{"formula": "orthorhombic CsAuHgTe2", "sg": "Cmme", "xc": "HSE", "volume [Å³ per atom]": 38.9}
{"formula": "orthorhombic B4P2AsSb", "sg": "Amm2", "case": "at p = 10 GPa", "xc": "GFN1-xTB (tight binding)", "volume [Å³ per atom]": 12.6}